{"compound": "CrI3", "space_group": "R-3", "method": "r²SCAN+U+rVV10", "F_vib(50 K) [meV atom⁻¹]": 21, "F_vib(100 K) [meV atom⁻¹]": 13, "F_vib(200 K) [meV atom⁻¹]": -15, "F_vib(298 K) [meV atom⁻¹]": -55, "F_vib(600 K) [meV atom⁻¹]": -222, "F_vib(1000 K) [meV atom⁻¹]": -502}
{"compound": "Cr1 In1 Mn1 O4", "space_group": "Imma", "system": "at 600 K", "method": "r²SCAN+U", "median mean free path Λ of thermal energy carriers [nm]": 74, "thermal-conductivity-weighted median phonon group velocity [km s⁻¹]": 3.2, "median lifetime of heat-carrying phonons [ps]": 21}